Calculated properties

gallium on the arsenic site near the Al₂O₃/In₀.₅Ga₀.₅As(110) interface, depth 9.1 Å into In₀.₅Ga₀.₅As from interface 2 (bottom In₀.₅Ga₀.₅As(110)/Al₂O₃ interface), bonded to 2 Ga and 2 In by TASK (remark: one site in one model; shallow levels aren't counted) -> stable charge with the Fermi level at the VBM of In0.5Ga0.5As 0.00 e, stable charge with the Fermi level at the CBM of In0.5Ga0.5As -2 e